Al(CH3CH(CH2)CH3)2(Me-amd) adsorbed on Al/Cu-terminated η2-CuAl(001) (axes b < c < a), Me-amd: N,N'-dimethylacetamidinate
functional: rev-vdW-DF2
remark: this method missed its lab check on binding energies; some starts fell apart, so it may be short-lived
harmonic free energy of adsorption at 10 Pa (200 °C): -0.25 eV
harmonic free energy of adsorption at 10 Pa (300 °C): 0.12 eV
harmonic free energy of adsorption at 10 Pa (400 °C): 0.49 eV

CH3CCH/Ir(100)
functional: rev-vdW-DF2
remark: this method missed its lab check on binding energies
harmonic free energy of adsorption at 10 Pa (200 °C): -2.36 eV
harmonic free energy of adsorption at 10 Pa (300 °C): -2.09 eV
harmonic free energy of adsorption at 10 Pa (400 °C): -1.82 eV